DFT results

Within DFT-r2SCAN, SrMgAu2 in Pnma is found to have a reflectance (450 nm) of 55 %, a reflectance (550 nm) of 62 %, a reflectance (633 nm) of 67 % and a reflectance (650 nm) of 67 %.

RbKSn2As2 in P3m1 was studied in r2SCAN+rVV10, where its distance to the next valence band equals 0.71 eV.

Within DFT-r2SCAN, KNa2PtO2 in Pnnm is found to have a sizes of spin moments (with spin-orbit coupling, Pt) of 0.33 μB and a sizes of spin moments (with spin-orbit coupling, O) of 0.17 μB.

Within DFT-r2SCAN, SrAuSn2 in P21/m is found to have a permittivity at 633 nm (ε1) of 2.5 and a permittivity at 633 nm (ε2) of 16.